Simulation summary

| Crystal | Symmetry | Method | Result |
|---|---|---|---|
| LaPtGe2As | I4mm | r2SCAN meta-GGA | crystal density 8.963 g/cm³; nearest-neighbor distance averaged over all atoms 2.668 Å; cell length a 4.629 Å; c lattice constant 9.582 Å; ⟨d⟩ from the As site to its 5 NNs 2.624 Å |
| ZrNbW2C2 | Pm | r2SCAN meta-GGA | crystal density 11.54 g/cm³; nearest-neighbor distance averaged over all atoms 2.137 Å; cell length a 4.912 Å; cell parameter along the b axis 3.135 Å; c lattice constant 5.383 Å; angle between the a and c axes of the conventional cell 91.17 deg |
| Ga3Al3P2Sb4 | #156 | r2SCAN meta-GGA | crystal density 4.449 g/cm³; nearest-neighbor distance averaged over all atoms 2.514 Å; cell length a 4.178 Å; c lattice constant 20.72 Å; ⟨d⟩ from the Sb site to its 4 NNs 2.620 Å |
| NbRh3Al2 | P4/mmm | r2SCAN meta-GGA | crystal density 8.996 g/cm³; nearest-neighbor distance averaged over all atoms 2.597 Å; cell length a 2.906 Å; c lattice constant 9.959 Å; ⟨d⟩ from the Al site to its 8 NNs 2.563 Å |
| PtSiO3 | #12 | r²SCAN+rVV10 | crystal density 7.555 g/cm³; nearest-neighbor distance averaged over all atoms 1.732 Å; cell length a 12.48 Å; cell parameter along the b axis 2.949 Å; c lattice constant 6.839 Å; angle between the a and c axes of the conventional cell 108.8 deg |
| CsKSbH | P3m1 | HSE06 hybrid DFT | crystal density 3.091 g/cm³; nearest-neighbor distance averaged over all atoms 2.662 Å; cell length a 6.015 Å; mean first-shell distance at the Sb site 1.754 Å |
| V6CN5 | P-3m1 | r2SCAN meta-GGA | crystal density 6.188 g/cm³; nearest-neighbor distance averaged over all atoms 2.041 Å; cell length a 2.903 Å; c lattice constant 14.26 Å; ⟨d⟩ from the V site to its 6 NNs 2.055 Å |
| AuIn | #62 | DFT (PBEsol) | crystal density 12.48 g/cm³; nearest-neighbor distance averaged over all atoms 2.798 Å; cell length a 6.972 Å; cell parameter along the b axis 3.843 Å; c lattice constant 6.194 Å; ⟨d⟩ from the In site to its 8 NNs 2.970 Å |
| YTa2Ga4 | #139 | r2SCAN meta-GGA | crystal density 9.743 g/cm³; nearest-neighbor distance averaged over all atoms 2.697 Å; cell length a 6.712 Å; c lattice constant 5.521 Å; ⟨d⟩ from the Y site to its 4 NNs 2.897 Å |
| Pb2MgSnTe4 | #166 | r2SCAN meta-GGA | crystal density 6.899 g/cm³; nearest-neighbor distance averaged over all atoms 3.141 Å; cell length a 4.486 Å; c lattice constant 44.25 Å; ⟨d⟩ from the Mg site to its 6 NNs 3.041 Å |
| K2ThSnSe3S | #6 | r2SCAN meta-GGA | crystal density 4.742 g/cm³; nearest-neighbor distance averaged over all atoms 2.989 Å; cell length a 7.572 Å; cell parameter along the b axis 4.312 Å; c lattice constant 7.864 Å; angle between the a and c axes of the conventional cell 107.9 deg |
| Nb2Cu3Ag | P-6m2 | r2SCAN meta-GGA | crystal density 9.262 g/cm³; nearest-neighbor distance averaged over all atoms 2.537 Å; cell length a 4.381 Å; c lattice constant 5.225 Å; mean bond length at the Cu site for 11-fold coordination 2.715 Å; mean bond length at the Ag site for 11-fold coordination 2.725 Å |
| CdNbPd2 | #123 | r2SCAN meta-GGA | crystal density 10.53 g/cm³; nearest-neighbor distance averaged over all atoms 2.832 Å; cell length a 2.878 Å; c lattice constant 7.961 Å; ⟨d⟩ from the Pd site to its 12 NNs 2.857 Å |
| Mg3ZnGe4O12 | #5 | r2SCAN meta-GGA | crystal density 4.721 g/cm³; nearest-neighbor distance averaged over all atoms 1.800 Å; cell length a 9.623 Å; cell parameter along the b axis 8.944 Å; c lattice constant 5.165 Å; angle between the a and c axes of the conventional cell 100.7 deg |
| LuNbO4 | P2/c | r2SCAN meta-GGA | crystal density 7.797 g/cm³; nearest-neighbor distance averaged over all atoms 1.960 Å; cell length a 5.050 Å; cell parameter along the b axis 5.358 Å; c lattice constant 5.246 Å; angle between the a and c axes of the conventional cell 95.30 deg |
| CsRbCdZn2O4 | Cm | HSE06 hybrid DFT | crystal density 5.668 g/cm³; nearest-neighbor distance averaged over all atoms 2.228 Å; cell length a 14.24 Å; cell parameter along the b axis 3.437 Å; c lattice constant 6.543 Å; angle between the a and c axes of the conventional cell 105.9 deg |
| WS | I41md | r2SCAN meta-GGA | crystal density 12.42 g/cm³; nearest-neighbor distance averaged over all atoms 2.449 Å; cell length a 3.215 Å; c lattice constant 11.17 Å; ⟨d⟩ from the W site to its 6 NNs 2.457 Å |
| AuLi2PSe4 | I-42m | r2SCAN meta-GGA | crystal density 5.039 g/cm³; nearest-neighbor distance averaged over all atoms 2.349 Å; cell length a 5.755 Å; c lattice constant 11.10 Å; mean bond length at the Li site for 4-fold coordination 2.508 Å |
| Cd3HgSSeTe2 | Cm | r2SCAN meta-GGA | crystal density 6.035 g/cm³; nearest-neighbor distance averaged over all atoms 2.653 Å; cell length a 8.909 Å; cell parameter along the b axis 8.920 Å; c lattice constant 6.261 Å; angle between the a and c axes of the conventional cell 90.27 deg |
| ZrCd2 | #70 | r2SCAN meta-GGA | crystal density 8.023 g/cm³; nearest-neighbor distance averaged over all atoms 2.866 Å; cell length a 5.651 Å; cell parameter along the b axis 8.721 Å; c lattice constant 10.62 Å; ⟨d⟩ from the Cd site to its 10 NNs 3.088 Å |
| Zr4Zn3In | #123 | DFT (PBEsol) | crystal density 7.516 g/cm³; nearest-neighbor distance averaged over all atoms 2.908 Å; cell length a 4.341 Å; c lattice constant 7.922 Å; ⟨d⟩ from the Zn site to its 12 NNs 2.969 Å |
| Zn7STe6 | R-3m | r2SCAN meta-GGA | crystal density 6.649 g/cm³; nearest-neighbor distance averaged over all atoms 2.795 Å; cell length a 3.959 Å; c lattice constant 69.30 Å; ⟨d⟩ from the Zn site to its 6 NNs 2.821 Å |
| Zn6S3TeSe2 | #5 | r2SCAN meta-GGA | crystal density 4.871 g/cm³; nearest-neighbor distance averaged over all atoms 2.394 Å; cell length a 12.52 Å; cell parameter along the b axis 5.602 Å; c lattice constant 7.927 Å; angle between the a and c axes of the conventional cell 108.4 deg |
| AuPd2In3 | #123 | r2SCAN meta-GGA | crystal density 11.42 g/cm³; nearest-neighbor distance averaged over all atoms 2.858 Å; cell length a 3.324 Å; c lattice constant 9.928 Å; ⟨d⟩ from the Au site to its 8 NNs 2.941 Å |
| TiW5Al2C4 | #156 | r2SCAN meta-GGA | crystal density 11.94 g/cm³; nearest-neighbor distance averaged over all atoms 2.228 Å; cell length a 3.023 Å; c lattice constant 18.80 Å; mean first-shell distance at the W site 2.152 Å |
| In4CN2O | #121 | r2SCAN meta-GGA | crystal density 6.660 g/cm³; nearest-neighbor distance averaged over all atoms 2.171 Å; cell length a 5.007 Å; c lattice constant 10.25 Å; ⟨d⟩ from the In site to its 4 NNs 2.186 Å |
| Sc2SnSeS3 | #8 | r2SCAN meta-GGA | crystal density 3.700 g/cm³; nearest-neighbor distance averaged over all atoms 2.596 Å; cell length a 15.25 Å; cell parameter along the b axis 3.820 Å; c lattice constant 6.534 Å; angle between the a and c axes of the conventional cell 115.2 deg |
| TaW4 | #139 | r2SCAN meta-GGA | crystal density 18.73 g/cm³; nearest-neighbor distance averaged over all atoms 2.745 Å; cell length a 3.187 Å; c lattice constant 16.00 Å; mean first-shell distance at the W site 2.878 Å |
| Mg3Hf3Ir3In2Ga | #44 | HSE06 hybrid DFT | crystal density 11.97 g/cm³; nearest-neighbor distance averaged over all atoms 2.761 Å; cell length a 4.594 Å; cell parameter along the b axis 13.77 Å; c lattice constant 6.508 Å; mean bond length at the In site for 8-fold coordination 2.853 Å |
| LaAgSSe | #166 | r2SCAN meta-GGA | crystal density 5.797 g/cm³; nearest-neighbor distance averaged over all atoms 2.763 Å; cell length a 4.597 Å; c lattice constant 33.60 Å; ⟨d⟩ from the La site to its 7 NNs 3.009 Å |
| CdMg3Te4 | #160 | r2SCAN meta-GGA | crystal density 4.228 g/cm³; nearest-neighbor distance averaged over all atoms 2.804 Å; cell length a 4.591 Å; c lattice constant 44.91 Å; ⟨d⟩ from the Mg site to its 4 NNs 2.803 Å |
| Pb2Zn2Se3Te | #160 | r2SCAN meta-GGA | crystal density 5.997 g/cm³; nearest-neighbor distance averaged over all atoms 2.662 Å; cell length a 4.218 Å; c lattice constant 49.05 Å; ⟨d⟩ from the Pb site to its 4 NNs 2.968 Å |